With HSE06@PBE, we obtain for Ag1 I4 In1 in P2/m a calculated direct band gap of 1.704 eV. With PBEsol, we obtain for a film with its surfaces parallel to the (001) planes of Fe1 Ni1 (film thickness ca. 9 Å, Miller–Bravais indices {10-10} in the hexagonal parent, Ru substitution at the outermost Fe positions) a density of electronic states g(E) within roughly 0.2 eV on either side of the Fermi level of 1.228 states/eV per atom, a spin polarization near the Fermi level of -33.04 % and a maximum atom-resolved spin moment of 2.703 Bohr magnetons. Calculations on an atomically thin sheet of Hf1 S6 Se2 Sn3 with WC yield a conduction band minimum below the vacuum level of 5.84 eV. With r2SCAN, we obtain for Hg3 Se1 Te4 Zn2(0 1 0) in Cm (film 4.5 angstroms in thickness) a conduction band minimum below the vacuum level of 3.66 eV. With GFN1-xTB (tight binding), we obtain for an atomically thin sheet of Mo2 S4 Se1 Te1 W1 a calculated bandgap of 1.59 eV. Calculations on a neutral missing Si atom (VSi) in B20 cobalt monosilicide in P2_13 (32-atom supercell) with PBEsol (remark: doubtful: the moment doesn't fit the electron count, so bands are partly filled on this k-mesh) yield a net spin magnetization integrated over the cell of 3.433 Bohr magnetons and a maximum atom-resolved spin moment of 0.335 Bohr magnetons. Calculations on Cd1 Hg1 S4 Zn2 in Pm with PBEsol yield a ΔEf of -0.59 eV per atom. Calculations on Cd2 S1 Te1(11-20) in P3m1 (film 6.5 angstroms in thickness) with LDA yield a calculated direct band gap of 1.703 eV.